First-principles data

otherwise H-covered Si(111), band of the scissor of SiH2 bonded to Cl and Si (one mode per cell) at the reacting site after the step SiH2Cl2(g) → SiH2Cl* + Cl* (at two neighbouring top atoms (bare Si and bare Si)), 1.2 nm² cell by PBEsol (remark: not checked against measurements; the product may have lower forms) -> absolute IR intensity A per cell (E-field perpendicular to the surface) 8.5 km/mol
alpha-Al2O3 (R-3c), Ge on Al's site next to a vacancy of O, net spin 1 μB at charge +2 and 0 μB at charge +1 by r2SCAN (remark: one charge is never the lowest (negative U); such barriers missed their lab check, and real ones can be far lower) -> electron capture barrier from Marcus theory (initial charge state +2) 2.27 eV, hole capture barrier Eb (classical, CCD, initial charge state q = +1) 0.01 eV, Marcus activation energy for hole capture by the defect in charge state +1 0.01 eV
MgO (magnesium oxide) (Fm-3m), Ga–N defect pair (Ga_Mg–N_O), charge -1, spin 1/2, about C4v symmetry, nucleus: Ga with 1 N at 1.90 Å and 4 O at 2.22 Å, part of the defect and with the most spin by HSE06 (remark: this charge is never the stable one) -> e²qQ/h for ⁶⁹Ga -65.0 MHz, quadrupole asymmetry parameter 0.00, Voronoi atomic spin population ρ 0.405 electrons, atomic s spin population ρs (PAW sphere) 0.301 electrons, p contribution to the site's PAW-sphere spin magnetisation 0.086 electrons, d-projected spin magnetization within the atom's PAW sphere -0.003 electrons
monoclinic zirconium dioxide, Hf–H defect pair (Hf_Zr–H_i), charge +1, atom: Zr with 7 O at 2.04 to 2.25 Å, 2.7 Å from the defect by r²SCAN ΔSCF (remark: such values missed their lab check, which had only other elements) -> Zr 3d core-level shift relative to the perfect crystal 0.36 eV, initial-state component of the zirconium 3d XPS chemical shift, referenced to the defect-free host 0.35 eV, ΔEB(Zr 3d) due to final-state effects (vs. the pristine host) 0.01 eV
alpha-quartz silica, B–Li defect pair (B_Si–Li_i), charge +1, spin 1/2, about C1 symmetry, nucleus: O with 1 Si at 1.67 Å and 1 Li at 1.90 Å, with the most spin by PBEsol on HSE06 geometries -> isotropic ¹⁷O hyperfine constant A_iso -22.8 MHz, anisotropic ¹⁷O hyperfine coupling constant b (A∥ = a + 2b) -105 MHz, oxygen-17 quadrupole coupling constant (QCC) -11.5 MHz, Voronoi atomic spin population ρ 0.713 electrons
Ni3Si (trinickel silicide) (Pm-3m), Sn at the Ni position (Sn_Ni), rich limits from the elemental reference phases or the onset of spontaneous vacancy formation, neglecting secondary compound phases by RPBE on r²SCAN geometries (remark: not checked against measurements) -> Sn impurity formation energy in the Ni-rich limit, referenced to bulk Sn 1.81 eV, Sn impurity formation energy in the Si-rich limit, referenced to bulk Sn 1.24 eV
(100)-oriented LiF surface, ligand transfer F* + BBr3 → Br* + BFBr2, which hands Br to a top Li atom (originally bonded to 5 F), lateral cell area of 1.18 nm² by r²SCAN+rVV10 (remark: the saddle may be that of another motion) -> zero-point correction to the activation barrier from the adsorbed state 0.01 eV, zero-point vibrational energy correction to the TS energy, with separated reactants as the zero of energy -0.02 eV
TiN(001)/a-Al2O3/TiN(001) MIM structure with 5.2 added oxygen atoms per nm², Ti atom (bonded to 5 N at 1.94 to 2.14 Å and 1 O at 2.17 Å; bonded to the added O; 2.2 Å into the electrode from the electrode's other outer plane) at O on N's site (4.3 Å into the electrode from the electrode's outer plane) in a stack by LAK ΔSCF on r²SCAN geometries (remark: atoms' shifts narrowly missed their lab check; one small model of the interface; the stack has a lower, rebuilt form) -> Fermi-level-referenced Ti 2p3/2 binding energy (calibrated with one measured line) 455.22 eV, Ti 2p binding energy shift with respect to the average peak position within the electrode without the defect 0.30 eV
Ir (Fm-3m), dissolved Sb by optB86b-vdW on r²SCAN geometries (remark: the same calculation in r2SCAN missed its lab check on differences between solutes) -> activation energy for vacancy-mediated diffusion at equilibrium, referenced to the most stable site 3.77 eV
polar o-ZrO2 co-doped on the cation sublattice with Sc (9.38%) and V (9.38%), no applied stress, one quasirandom Zr26Sc3V3O64 supercell, single-domain homogeneous reversal by way of the T phase (P4_2/nmc) by HSE06 on r²SCAN+rVV10 geometries (remark: not checked against measurements) -> polarization reversal barrier 25.1 meV per formula unit
bare θ-TaN(0001), ending in Ta, surface Ta atom (bonded to H and 3 N, and to N and C of the adsorbate; level with the adsorbate-free surface's top heavy atom; one of 2 alike) beside reacted SiMe2(NMe2)2 (split into C4H12NSi (on Ta) and C2H6N (on Ta)), at a coverage of 1.12/nm² by PBEsol ΔSCF on r²SCAN+rVV10 geometries (remark: its lab check passed, but had no case like this; the surface is metastable, as it has a lower form; its calibration, in a metal, may not carry over; other products may be lower) -> Ta 4f7/2 BE (vs. EF, one-point calibration to experiment) 22.85 eV
V_O+NH defect near the interface of orthorhombic-phase HfO2(100) on amorphous SiO2, within orthorhombic-phase HfO2 at a distance of 0.3 Å from interface 1 by HISS (remark: one site in one model; includes a wider rearrangement of the stack; not checked against measurements) -> free-radical NH binding energy (positive for binding), total charge +1 unchanged 4.54 eV
amorphous mixed oxide of indium, gallium and zinc in the atomic proportions 2:3:1, O atom (bonded to 2 In and 2 Ga; 3.83 Å from the defect) at interstitial H (charge +1; as a hydroxyl; nearest metals Ga at 2.4 Å, Ga at 2.6 Å, In at 2.7 Å, Ga at 2.8 Å and Ga at 3.0 Å) by r2SCAN (remark: not checked against measurements; a learned potential made the glass; without the cell's charged background, about 0.2 eV higher per unit of positive charge; with the core hole its sign may differ) -> O 1s binding energy shift in the initial-state approximation, relative to the O mean in the pristine film 0.23 eV, initial-state contribution to the O 1s binding energy shift, referenced to the same atom with no defect present 0.01 eV
amorphous mixed oxide of indium, gallium and zinc in the atomic proportions 5:1:3, In atom (bonded to 5 O and 1 H; to 5 O without the defect; 2.27 Å from the defect) at interstitial H (charge -1; as H on metal; nearest metals Zn at 1.7 Å, Zn at 1.9 Å, In at 2.3 Å, Ga at 2.4 Å and Zn at 3.1 Å) by r2SCAN (remark: such values missed their lab check, which had only other elements; a learned potential made the glass; usually not the lowest form at this charge) -> C_Q (e²qQ/h) of ¹¹⁵In -77 MHz, η (EFG) 0.16
aqueous cleavage of the Si-O bond of Si(OH)3-OPO(OH)2 (a cluster model of phosphosilicate glass) by HF with H3PO4, 1 M pre-complexed etchant, +3 explicit H2O, associative route by PBE0-D3(BJ)/SMD//B3LYP-D4 (remark: this method missed its lab check) -> ΔG of the reactant complex vs. separated reactants (25 °C) -15.3 kJ/mol, ΔG‡(TS1) relative to separated reactants (Si–F formation + 2 H transfers, 25 °C) 26.9 kJ/mol, G_rel of the intermediate (adduct, 25 °C, separated reactants as reference) -14.7 kJ/mol, free energy of the second transition state (Si–O bond breaking) relative to the isolated reactants at 25 °C -5.4 kJ/mol, product-complex free energy at 25 °C, referenced to the free reactants -37.0 kJ/mol
a-GaZnO (Ga:Zn = 2:1), O atom (bonded to 2 Ga and 1 Zn at 1.83 to 1.91 Å), sample 8, generated by quenching, no defect introduced by HSE06 on r²SCAN geometries (remark: such values missed their lab check; a learned potential made the glass) -> electric quadrupole coupling constant C_Q of the O-17 nucleus 5.61 MHz
Si substituting for Ti at the Σ3 (112)[1-10] symmetric tilt grain boundary in rock-salt TiN, solute at its minimum-energy site, area per solute 0.88 nm² by r2SCAN -> d_min(Si-N) at the Si solute 1.82 angstrom, d_min(Si-Ti) at the Si solute 2.44 angstrom, QTAIM charge of the Si solute 1.96 e, V_Vor(Si solute) 9.6 Å3
the reaction SiH2I2* → SiHI2* + H* on Ni-terminated δ-Ni2Si(100) (axes b < a < c) precovered with 2.9 CH2CHCH2 per nm², 1.05 nm² cell by harmonic transition-state theory on rev-vdW-DF2 (remark: this method missed its lab check on clean surfaces' barriers; the layer rearranges into a higher form than its reference, and a lower one may exist; it may split as it lands) -> log10(kf/s⁻¹) at 200 °C 12.6, log10(kf/s⁻¹) at 300 °C 12.7, log10(kf/s⁻¹) at 400 °C 12.8
clean InP(111)A-2×2, reaction H2S(g) → SH* + H* (dissociative adsorption; SH goes to the In atom and H to the P atom) at two bonded surface atoms (bare In and bare P), 1.80 nm² cell by HSE06-D3(BJ)//r²SCAN+rVV10 (remark: not checked against measurements) -> adsorption energy before reaction, E(adsorbed) − E(separated) -0.49 eV, ΔE_rxn from the separated reactants to the product -1.08 eV
Ru at the Σ19 (331)[1-10] symmetric tilt grain boundary in fcc Cu, substituting on the most open Cu site, one solute atom per 1.11 nm² by r2SCAN (remark: this method missed its lab check) -> ΔE_seg (bulk Cu substitutional reference, negative = exothermic segregation) 0.07 eV
the first transition state in the aqueous cleavage of the Si-N bond of Si(NHSiH3)(NH2)2-NHSiH3 (a cluster model of silicon nitride) by HO2⁻ (keeping its O-O bond), 3 further explicit waters, etchant at 1 mol/L, associative path; at this point: Si-O forms by B3LYP-D4/C-PCM -> interatomic distance r(Si-N) for the bond to the departing group 1.728 angstrom, imaginary frequency magnitude 119 cm-1, Si-O distance (forming bond) 2.423 angstrom, forming bond–leaving group bond angle 78 deg
a shorted capacitor of wurtzite AlN (0001) between Pt(111) electrodes, 8 cation planes thick, fcc Pt strained to fit the film, single domain, with 1/3 F added for each outermost cation at its top interface, polarized toward the top interface by PBEsol on r²SCAN+rVV10 geometries (remark: not checked against measurements; an electrode reconstructed) -> normal component of the electric field within the film (negative if directed against the polarisation) -2.9 MV/cm
a-InZnO (In:Zn = 1:5), O atom (bonded to 4 Zn at 1.93 to 2.04 Å), sample 3, generated by quenching, no defect introduced by HSE06 on r²SCAN geometries (remark: such values missed their lab check; a learned potential made the glass) -> electric quadrupole coupling constant C_Q of the O-17 nucleus 1.79 MHz
amorphous In-Ga-Zn oxide (In:Ga:Zn = 2:1:2), O atom (bonded to 1 In, 1 Ga and 1 Zn; 3.16 Å from the defect) at an O vacancy holding one H (charge -1; as H on metal; the missing O was bonded to 2 In and 2 Zn; nearest metals In at 2.0 Å, Zn at 2.0 Å, In at 2.1 Å, Zn at 2.3 Å and Ga at 3.4 Å) by LAK on r²SCAN geometries (remark: such values missed their lab check; a learned potential made the glass; it may ionize in a larger cell; metals trap two of the electrons, and in HSE06 such forms are almost never as stable as charge +1) -> electric quadrupole coupling constant C_Q of the O-17 nucleus 4.49 MHz
aqueous-phase scission of the aluminum–phosphorus bond in Al(OH)2(H2O)-PH2 (a molecular model for AlP) by H3PO4, 3 extra explicit H2O, [etchant] = 1 M, direct, adduct-free alternative to the lowest pathway found by LC-ωPBE-D3(BJ)/SMD//B3LYP-D4 (remark: this method missed its lab check; the vibrations don't confirm a saddle; the metal has fewer neighbors than in many solids, so may react far more easily than its film; the metal may hold too few waters; ωB97M-V's barriers on metals are below measured ones) -> Gibbs free energy barrier at 25 °C (largest rise from the reactants or any preceding minimum) 27.3 kJ/mol
gaseous SiHF2Br, name: bromodifluorosilane by binary-encounter-Bethe (BEB) theory on G0W0 levels//ωB97X-D3(BJ) (remark: this method missed its lab check) -> maximum total electron-impact ionization cross section 8.73 Å²
BP:C (F-43m, [C] = 1.3×10²¹ cm⁻³, 3.12% of the B sublattice), periodic dopants in charge state q = 0, undoped lattice parameters from r2SCAN, w/o SOC by r2SCAN (remark: the same calculation in HSE06 missed its lab check) -> computed change in the gap between the host-like VBM and CBM on doping -0.045 eV
the first transition state in the aqueous cleavage of the Ge-Si bond of Ge(SiH3)(OH)F-SiH3 (a cluster model of SiGe) by HF, 3 further explicit waters, etchant at 1 mol/L, associative path; at this point: Ge-F forms and H transfer by B3LYP-D4/C-PCM -> interatomic distance r(Ge-Si) for the bond to the departing group 2.393 angstrom, imaginary frequency magnitude 125 cm-1, Ge-F distance (forming bond) 2.298 angstrom, forming bond–leaving group bond angle 79 deg
the aqueous cleavage of the Si-H bond of SiH(GeH3)(OH)-H (a cluster model of SiGe) by HF, 3 further explicit waters, etchant at 1 mol/L, associative path by DLPNO-CCSD(T)/CBS//B3LYP-D4 plus ωB97M-V/SMD solvation (remark: this method missed its lab check) -> Gibbs free energy barrier at 25 °C (largest rise from the reactants or any preceding minimum) 76.4 kJ/mol, log10 of the per-bond transition state theory rate in s⁻¹ at 25 °C in 1 M etchant -0.6
Si dangling bond with one Ge and two O back-bonds close to the interface between a SiO2 overlayer and Ge(001), within non-crystalline SiO2, 1.1 Å from interface no. 2 by TASK (remark: one site in one model; a nearby site is lower; a lower state of another sort isn't counted; the same calculation in HSE06 missed its lab check) -> U_eff = E(q+1) + E(q−1) − 2E(q) at q = 0 0.19 eV
wurtzite ZnO, technetium-on-zinc substitution, charge +3, spin 1, about C3v symmetry, nucleus: O with 4 Zn at 1.90 to 2.00 Å, 4.36 Å from the atom with the most spin, mean of 6 alike by r²SCAN on HSE06 geometries (remark: in a test radical the isotropic part was over 25% off the all-electron value) -> isotropic ¹⁷O hyperfine constant A_iso -1.10 MHz, anisotropic ¹⁷O hyperfine coupling constant b (A∥ = a + 2b) -0.40 MHz
the aqueous equilibrium [WO2(C2H4NO2)(C2H5NO2)(OH)] ⇌ [WO3(C2H4NO2)(C2H5NO2)]⁻ + H⁺, ligand, in any protonation state: glycinate by r²SCAN-D4/SMD//B3LYP-D4 with no outer waters and a literature proton hydration energy (remark: the same calculation in ωB97M-V/SMD missed its lab check; the method's mean absolute error on like measurements is 4.0 log units) -> pKa value at 25 °C 4.9